Calculated properties

* a-InGaZnO (In:Ga:Zn = 1:3:2), O atom (bonded to 1 In and 2 Ga; 3.92 Å from the defect) at an O vacancy holding one H (charge +1; as H on metal; the missing O was bonded to 1 Ga and 3 Zn; nearest metals Ga at 1.7 Å, Zn at 2.1 Å, Zn at 2.1 Å, Zn at 2.3 Å and Ga at 3.0 Å): r2SCAN (remark: not checked against measurements; a learned potential made the glass; without the cell's charged background, about 0.2 eV higher per unit of positive charge; with the core hole its sign may differ) initial-state oxygen 1s core-electron binding energy minus its mean value in the film without defects 0.04 eV, O 1s binding energy shift in the initial-state approximation, relative to the same atom without the defect 0.03 eV
* amorphous InGaZnO4 of low density (5.24 g/cm³), O atom (bonded to 3 Zn; 2.96 Å from the defect) at an O vacancy holding one H (charge +1; as H on metal; the missing O was bonded to 1 In, 1 Ga and 1 Zn; nearest metals Zn at 1.8 Å, In at 2.0 Å, Ga at 2.8 Å, Zn at 3.0 Å and Zn at 3.3 Å): r2SCAN (remark: not checked against measurements; a learned potential made the glass; the structure isn't a minimum in HSE06; without the cell's charged background, about 0.2 eV higher per unit of positive charge; with the core hole its sign may differ) initial-state oxygen 1s core-electron binding energy minus its mean value in the film without defects -0.45 eV, O 1s binding energy shift in the initial-state approximation, relative to the same atom without the defect -0.02 eV
* a-InGaZnO (In:Ga:Zn = 2:1:2), O atom (bonded to 3 In and 1 Zn; 2.69 Å from the defect) at an O vacancy (charge +2; the missing O was bonded to 3 In; nearest metals In at 2.2 Å, In at 2.9 Å, In at 3.0 Å, Zn at 3.1 Å and Ga at 3.6 Å): r2SCAN (remark: not checked against measurements; a learned potential made the glass; without the cell's charged background, about 0.2 eV higher per unit of positive charge; with the core hole its sign may differ) initial-state oxygen 1s core-electron binding energy minus its mean value in the film without defects 0.36 eV, O 1s binding energy shift in the initial-state approximation, relative to the same atom without the defect 0.42 eV
* a-InGaZnO (In:Ga:Zn = 4:2:3), O atom (bonded to 2 In and 2 Ga; to 2 In and 1 Ga without the defect; 3.29 Å from the defect) at interstitial H (charge -1; as a hydroxyl; nearest metals Ga at 2.4 Å, Zn at 2.6 Å, Zn at 2.8 Å, In at 2.9 Å and Ga at 3.0 Å): r2SCAN (remark: not checked against measurements; a learned potential made the glass; metals trap two of the electrons, and in HSE06 such forms are almost never as stable as charge +1; without the cell's charged background, about 0.2 eV higher per unit of positive charge; with the core hole its sign may differ) initial-state oxygen 1s core-electron binding energy minus its mean value in the film without defects 0.24 eV, O 1s binding energy shift in the initial-state approximation, relative to the same atom without the defect -0.05 eV
* amorphous In-Ga oxide (In:Ga = 1:1), O atom (bonded to 3 Ga; 2.98 Å from the defect) at an O vacancy (charge +2; the missing O was bonded to 1 In and 2 Ga; nearest metals Ga at 2.3 Å, Ga at 2.3 Å, Ga at 2.6 Å, Ga at 2.8 Å and In at 3.1 Å): r2SCAN (remark: not checked against measurements; a learned potential made the glass; without the cell's charged background, about 0.2 eV higher per unit of positive charge; with the core hole its sign may differ) initial-state oxygen 1s core-electron binding energy minus its mean value in the film without defects 0.29 eV, O 1s binding energy shift in the initial-state approximation, relative to the same atom without the defect 0.43 eV
* a-InGaZnO (In:Ga:Zn = 5:1:6), O atom (bonded to 3 In and 1 Zn; 3.69 Å from the defect) at an O vacancy (charge 0; the missing O was bonded to 2 In, 1 Ga and 1 Zn; nearest metals Ga at 1.6 Å, In at 1.8 Å, Zn at 2.3 Å, In at 2.7 Å and In at 3.5 Å): r2SCAN (remark: not checked against measurements; a learned potential made the glass; with the core hole its sign may differ) initial-state oxygen 1s core-electron binding energy minus its mean value in the film without defects 0.04 eV, O 1s binding energy shift in the initial-state approximation, relative to the same atom without the defect 0.00 eV
* a-InGaZnO (In:Ga:Zn = 1:1:4), O atom (bonded to 1 In and 3 Zn; 2.58 Å from the defect) at an O vacancy holding one H (charge +1; as H on metal; the missing O was bonded to 1 In and 3 Zn; nearest metals Zn at 1.9 Å, Zn at 1.9 Å, Zn at 1.9 Å, In at 2.4 Å and Zn at 3.4 Å): r2SCAN (remark: not checked against measurements; a learned potential made the glass; without the cell's charged background, about 0.2 eV higher per unit of positive charge; with the core hole its sign may differ) initial-state oxygen 1s core-electron binding energy minus its mean value in the film without defects 0.37 eV, O 1s binding energy shift in the initial-state approximation, relative to the same atom without the defect 0.42 eV
* a-InGaZnO (In:Ga:Zn = 1:1:2), O atom (bonded to 1 In and 3 Zn; 2.61 Å from the defect) at interstitial H (charge -1; as a hydroxyl; nearest metals Zn at 2.3 Å, In at 2.5 Å, In at 2.8 Å, Zn at 2.8 Å and Ga at 3.1 Å): r2SCAN (remark: not checked against measurements; a learned potential made the glass; it may ionize in a larger cell; metals trap two of the electrons, and in HSE06 such forms are almost never as stable as charge +1; includes a lasting rearrangement of the glass; without the cell's charged background, about 0.2 eV higher per unit of positive charge; with the core hole its sign may differ) initial-state oxygen 1s core-electron binding energy minus its mean value in the film without defects 0.02 eV, O 1s binding energy shift in the initial-state approximation, relative to the same atom without the defect 0.10 eV